Computed values

rhombohedral CaS₂O₆ (R3) by DD-r2SCANH+SOC -> calculated band-gap energy 9.8 eV
tetragonal CaAuAl (P4/nmm) by r2SCAN+SOC -> calculated band-gap energy 0.0 eV